Simulation summary

- silicon (Si), C–Sb defect pair (C_{Si}–Sb_{Si}), charge -1, Cs but nearly C3v symmetry, local vibrational mode: the highest of 2: DFT-r2SCAN harmonic frequency ω 776 cm^-1, harmonic mode frequency ω (64-site supercell, Brillouin zone sampled at one point) 786 cm^-1, harmonic vibrational wavenumber after ¹²C → ¹³C isotopic substitution of the defect's C 751 cm^-1
- β-silicon nitride, O replacing N (O_{N}), N 2c site on the threefold axis, -1 charge state, free-carrier scattering neglected, defect concentration 1 × 10²⁰ cm⁻³: r2SCAN + T-matrix and Boltzmann transport (remark: this method missed its lab check on dopants that give free carriers; the defect's scattering is probably a little low; this method makes the pure crystal's conductivity far too high) mean phonon scattering rate at 2 THz due solely to defect-induced IFC changes 0.44 ns⁻¹, mean phonon scattering rate at 3 THz due solely to defect-induced IFC changes 6.5 ns⁻¹, mean phonon scattering rate at 4 THz due solely to defect-induced IFC changes 8.2 ns⁻¹, mean phonon scattering rate at 6 THz due solely to defect-induced IFC changes 130 ns⁻¹, mean phonon scattering rate at 8 THz due solely to defect-induced IFC changes 130 ns⁻¹, mean phonon scattering rate at 12 THz due solely to defect-induced IFC changes 140 ns⁻¹
- cobalt monosilicide (CoSi) in No. 198, Hf replacing Si (Hf_{Si}): RPBE + defect scattering theory (remark: not checked against measurements; only the initial slope, as a whole at.% may add far less) Δρ0/c in the dilute limit 124 μΩ cm per at.%
- ferroelectric orthorhombic hafnium dioxide, Ta replacing Hf (Ta_{Hf}), total spin moment of 2 μB in the -1 charge state and 1 μB in the -2 charge state: HISS (remark: one charge is never the lowest (negative U); such values missed their lab check) vertical photoionization energy for electron emission from charge state -2 2.61 eV, Eem for hole capture at q = -2 (vertical, if radiative) 4.36 eV